Computed values

r²SCAN run on monoclinic Ca3Ga2Si4 (space group C2/m) finished: absorption of a small sphere in water (400 to 700 nm) = 16 μm²/μm³, absorption of a small sphere in water (700 to 1350 nm) = 10 μm²/μm³
r²SCAN run on HfCu8In3 (space group R3m) finished: absorption of a small sphere in water (400 to 700 nm) = 13 μm²/μm³, absorption of a small sphere in water (700 to 1350 nm) = 2.5 μm²/μm³
r²SCAN run on orthorhombic BaBiO3 (space group Imma) finished: absorption of a small sphere in water (400 to 700 nm) = 5.9 μm²/μm³, absorption of a small sphere in water (700 to 1350 nm) = 33 μm²/μm³
r²SCAN run on orthorhombic Ca2Cu2In (space group Cmmm) finished: absorption of a small sphere in water (400 to 700 nm) = 31 μm²/μm³, absorption of a small sphere in water (700 to 1350 nm) = 6.0 μm²/μm³
r²SCAN run on cubic Pu3PbH (space group Pm-3m) finished: absorption of a small sphere in water (400 to 700 nm) = 15 μm²/μm³, absorption of a small sphere in water (700 to 1350 nm) = 4.0 μm²/μm³
r²SCAN run on orthorhombic Y2Mn5B4 (space group Fmmm) finished: absorption of a small sphere in water (400 to 700 nm) = 15 μm²/μm³, absorption of a small sphere in water (700 to 1350 nm) = 5.6 μm²/μm³
r²SCAN run on tetragonal Cr2MnSnN (space group P4/mmm) finished: absorption of a small sphere in water (400 to 700 nm) = 17 μm²/μm³, absorption of a small sphere in water (700 to 1350 nm) = 5.5 μm²/μm³
r²SCAN run on tetragonal Sr2Mg4GaSn3 (space group P-4m2) finished: absorption of a small sphere in water (400 to 700 nm) = 11 μm²/μm³, absorption of a small sphere in water (700 to 1350 nm) = 8.2 μm²/μm³
r²SCAN run on EuGa2Al2 (space group I4/mmm) finished: absorption of a small sphere in water (400 to 700 nm) = 10 μm²/μm³, absorption of a small sphere in water (700 to 1350 nm) = 5.4 μm²/μm³
r²SCAN run on tetragonal Sc4ZrIn5 (space group P4/mmm) finished: absorption of a small sphere in water (400 to 700 nm) = 14 μm²/μm³, absorption of a small sphere in water (700 to 1350 nm) = 7.4 μm²/μm³
r²SCAN run on orthorhombic YZn2Ge2 (space group Cmcm) finished: absorption of a small sphere in water (400 to 700 nm) = 12 μm²/μm³, absorption of a small sphere in water (700 to 1350 nm) = 5.5 μm²/μm³
r²SCAN run on cubic LaRhP (space group P213) finished: absorption of a small sphere in water (400 to 700 nm) = 15 μm²/μm³, absorption of a small sphere in water (700 to 1350 nm) = 4.3 μm²/μm³